Simulation summary

RPBE ΔSCF on r2SCAN+rVV10 geometries run on Pd(111) (clean surface), surface Pd atom (bonded to 9 Pd, and to Cl of the adsorbate; level with the adsorbate-free surface's top heavy atom; one of 3 alike) beside the adsorbed product of the step MoO2Cl2 → MoO2Cl* + Cl*, coverage 0.95 per nm² (remark: its lab check passed, but had no case like this; the product may have lower forms) finished: Pd 3d5/2 core-level binding energy relative to E_F (calibrated against one experimental peak) = 335.02 eV, ΔBE(Pd 3d5/2) vs. the substrate peak = -0.07 eV